1. ScSe on Ge(110): r2SCAN interface energy 0.40 J/m²
2. film of NiGe on InAlAs2(110): r2SCAN interface energy 1.00 J/m²
3. film of AuIn2 on 6H-SiC(0001): r2SCAN interface energy 2.04 J/m²
4. film of Ni3B on GaAs(110): r2SCAN interface energy 1.00 J/m²
5. film of NiB on AlP(001): r2SCAN interface energy 0.80 J/m²
6. ScRh on Ge(110): r2SCAN interface energy 0.40 J/m²
7. film of TiGe2 on AlGaN2(0001): r2SCAN interface energy 1.31 J/m²
8. Y3Ge5 on InGaP2(110): r2SCAN interface energy -0.19 J/m²
9. film of Re2P on InAlP2(001): r2SCAN interface energy 1.40 J/m²
10. NbPt2 on ZnTe(001): r2SCAN interface energy 1.32 J/m²
11. film of PdGa5 on β-Ga2O3(001): r2SCAN interface energy 0.85 J/m²
12. Pd on α-Ga2O3(11-20): r2SCAN interface energy 1.93 J/m²
13. ScIn3 on O-terminated diamond(110): r2SCAN interface energy -0.64 J/m²
14. film of TaSi2 on AlN(000-1): r2SCAN interface energy 2.82 J/m²
15. film of ScIr2 on ZnTe(110): r2SCAN interface energy 0.55 J/m²
16. film of MgRh on GaSb(001): r2SCAN interface energy -0.01 J/m²